Computed values

1. 2-atom Mo cluster on α-cristobalite SiO2(101) at 4.9 Cl nm⁻², lowest-energy 2D structure, lying flat: r²SCAN+rVV10 closest Mo···Mo contact within the cluster 2.01 angstrom, shortest distance to a surface Cl atom 3.02 angstrom, Q_Bader of the cluster 0.11 e, Hirshfeld net spin population N↑ − N↓ of the cluster 0.1 μ_B, cluster–substrate binding energy excluding the relaxation of the detached cluster (positive = bound) 0.41 eV
2. amorphous HfO2 surface with an OH density of 6.7 nm⁻², reaction O-H* + Hf(NMe2)4 → O-Hf(NMe2)3* + HNMe2 (Hf(NMe2)4 = tetrakis(dimethylamido)hafnium) at a full inhibitor layer of pivalic acid (bound by tBuCOOH + OH* → C5H9O2* + H2O; 3.3 per nm²), 1.19 nm² supercell, gas pressure 10 Pa: transition-state theory on rev-vdW-DF2//r²SCAN+rVV10 (remark: not checked against measurements; a surface atom is drawn up, over an unknown barrier; an unconfirmed saddle; one patch of a glass that a learned potential made; with estimated vibrations) log10 of the site-normalized net reaction rate in s⁻¹ at 150 °C, with competing channels neglected -29.4, log10 of the site-normalized net reaction rate in s⁻¹ at 250 °C, with competing channels neglected -24.9, log10 of the site-normalized net reaction rate in s⁻¹ at 350 °C, with competing channels neglected -21.7